Computed values

Calculations on the aqueous hydrolysis of the Si-N bond of Si(OSiH₃)₂(OH)-NHSiH₃ (SiON cluster model) assisted by H₃PO₄ (explicit solvation by 3 further H2O, 1 mol dm⁻³ etchant, by an associative mechanism) with r2SCAN-D4/SMD//B3LYP-D4 (remark: this method missed its lab check; ωB97M-V's Si-N barriers are far below those from measured etch rates) yield a free energy of activation ΔG_act (25 °C, max. rise from reactants or any prior minimum) of 58.3 kJ/mol and a log₁₀(k_TST/s⁻¹) per bond (25 °C, [etchant] = 1 M) of 2.6. With ωB97X-D3(BJ), we obtain for the abstraction HfCl₄(g) + SiCl₃(g) → HfCl₃(g) + SiCl₄(g) an activation entropy ΔS‡ at 298 K and 1 bar for the doublet pathway from isolated reactants of -170.4 J/(mol K) and a change in zero-point energy on going from the free reactants to the doublet transition state of 2.7 kJ/mol. Calculations on the reaction [Ru(OH)₄(H₂O)₂](aq) ⇌ [Ru(OH)₅(H₂O)]⁻(aq) + H⁺(aq) with ωB97M-V/SMD//B3LYP-D4 with no outer waters and a literature proton hydration energy (remark: this method missed its lab check; the method's mean absolute error on like measurements is 4.1 log units) yield a negative base-10 logarithm of the acid dissociation constant at 25 °C of 6.5 and a standard Gibbs free energy of reaction at 25 °C of 37.0 kJ/mol. With r2SCAN, we obtain for a pair made of substitutional Sb and the N interstitial in diamond cubic silicon (charge +2, Cs symmetry, local vibrational mode: the 2nd highest of 2) a fractional contribution of the defect's nitrogen atom to the kinetic energy of the mode of 0.77, a fraction of the mode's kinetic energy on a Si atom 1.75 Å from the defect's N atom of 0.12, a fraction of the mode's kinetic energy on a Si atom 1.79 Å from the defect's N atom of 0.07, a fraction of the mode's kinetic energy on a Si atom 1.70 Å from the defect's N atom of 0.04 and an angle of the mode eigenvector to a ⟨110⟩ axis at the defect's nitrogen atom of 14 degrees. Calculations on a short-circuited Pt(001)/PbTiO₃(001)/Pt(001) capacitor with a tetragonal P4mm film (25 cation planes thick, ending in PbO, fcc Pt strained to fit the film, abrupt single-domain model) with r2SCAN+rVV10 (remark: the same calculation in HSE06 missed its lab check) yield a Schottky barrier for electrons ΦBn (P away from the contact) of 1.26 eV, an electron SBH at the interface on the head side of the polarization vector of 0.91 eV, a hole barrier Φh at the interface with negative bound polarization charge of 0.78 eV and a Φp (P pointing toward the interface) of 1.13 eV. Calculations on interstitial H near the interface of Si3N4 on Si(001) (1.3 Å into the amorphous Si3N4 from interface 2, bonded to 1 N at charge +1, bonded to 1 Si at charge -1) with TASK (remark: one site in one model; one charge is only metastable; a lower state of another sort isn't counted; the defect moves or rebonds away from this site; its depth differs with its charge; the same calculation in HSE06 missed its lab check) yield a thermodynamic charge-state transition energy (0/-1) from the top of the silicon valence band of -0.29 eV. Calculations on H loss from cyclic CCHCHCHCH* to cyclic CCCHCHCH* and adsorbed H on Si-terminated NbSi₂(101̄2) with RPBE//rev-vdW-DF2 (remark: the surface itself rearranges) yield an activation barrier relative to the adsorbed reactant of 1.09 eV. With scalar-relativistic PBE0, we obtain for an isolated pair of neutral As and Hg atoms (lowest electronic state found, head-on collision, by centre-of-mass energy) (remark: not checked against measurements) a minimum interatomic separation R_min in a collision at 1 eV of 2.196 Å, a minimum interatomic separation R_min in a collision at 3 eV of 1.948 Å, a minimum interatomic separation R_min in a collision at 10 eV of 1.690 Å, a minimum interatomic separation R_min in a collision at 30 eV of 1.442 Å, a minimum interatomic separation R_min in a collision at 100 eV of 1.171 Å and a minimum interatomic separation R_min in a collision at 300 eV of 0.935 Å. Calculations on the gas-phase reaction Si(OMe)3(StBu) → Si(OMe)3 + StBu with r2SCAN-D4//PBE0-D3(BJ) (remark: not checked against measurements) yield a bond dissociation enthalpy at 298 K of 373.9 kJ/mol. With scalar-relativistic r2SCAN, we obtain for the Al + V system (two neutral atoms in free space) (lowest electronic state found, unrestricted calculation) a ⟨S²⟩ at 0.15 Å of 2.01, a ⟨S²⟩ at 0.2 Å of 2.03, a ⟨S²⟩ at 0.25 Å of 2.01, a ⟨S²⟩ at 0.3 Å of 2.01, a ⟨S²⟩ at 0.35 Å of 2.00 and a ⟨S²⟩ at 0.4 Å of 2.01. With r2SCAN on HSE06 geometries, we obtain for a vacancy of Hf in monoclinic HfO2 (P21/c) (charge +1, spin 1/2, about C1 symmetry, nucleus: O with 2 O at 1.41 to 1.43 Å and 1 Hf at 2.68 Å, part of the defect, 3.16 Å from the atom with the most spin) (remark: a lower, rearranged state exists; the state is in doubt) a quadrupolar coupling constant χ of oxygen-17 of 21.6 MHz and a spin-up minus spin-down electron count in the atom's Voronoi cell of 0.006 electrons. Calculations on the Se + Lu system (two neutral atoms in free space) (lowest electronic state found, unrestricted calculation) with scalar-relativistic Hartree-Fock (remark: unlike r2SCAN's) yield a N↑ − N↓ at 1.2 Å separation of 3. With RPBE, we obtain for diffusion of the interstitial O along the Σ3 (111)[1-10] symmetric tilt grain boundary in CsCl-type NiAl (remark: not checked against measurements) a ΔEm ([11̄0]) of 0.91 eV, a ΔEm ([112̄]) of 0.91 eV, a lowest-direction migration energy relative to bulk of 0.82 eV and a migration barrier in the easiest direction minus the bulk's, plus the segregation energy of -0.38 eV. With HSE06, we obtain for O on C's site next to a vacancy of C in 4H-SiC (P63mc) (4H polytype, charge +1, spin 1/2, on the hexagonal site of C and the quasi-cubic site of C, about Cs symmetry, nucleus: C with 4 Si at 1.86 to 1.90 Å, 1.89 Å from the atom with the most spin, mean of 2 alike) an A(¹³C) principal value (smallest in magnitude) of 4.65 MHz, a ¹³C hyperfine tensor eigenvalue with the second-largest absolute value of 5.09 MHz, a ¹³C hyperfine principal value Azz (largest in magnitude) of 10.7 MHz and a core-polarization contribution to the ¹³C isotropic hyperfine coupling constant of -1.56 MHz. Calculations on a Si dangling bond (backed by two O and one Si) (charge +1; 1.0 Å into the amorphous SiO2 from the interface; nearest its centre are Si at 0.0 Å, O at 1.6 Å and O at 1.6 Å) in a stack of SiO2 on Si0.75Ge0.25(110) strained to Si with PBEsol on HSE06 geometries (remark: atoms' shifts narrowly missed their lab check; one small model of the interface) yield a defect-induced initial-state ΔEB(O 1s) for one atom at a distance of 3.9 Å from the defect center of 0.36 eV, a defect-induced O 1s BE shift without final-state effects (one atom 4.1 Å from the defect center, lower signed value of the 2 site types there) of 0.30 eV and an initial-state O 1s core-level shift (CLS) in binding energy due to the defect for a single atom at 4.1 Å from its centre (higher in value of 2 inequivalent sites there) of 0.57 eV. Calculations on atomic Cl adsorbed on hydroxylated monoclinic ZrO2(-111), with 4.5 bridging OH per nm² (coverage 0.75 per nm²) with RPBE-D3//r2SCAN+rVV10 (remark: not checked against measurements) yield an adsorbate binding energy Eb (more negative = stronger binding) of -1.29 eV and an adsorption energy relative to ½ Cl₂ of 0.01 eV.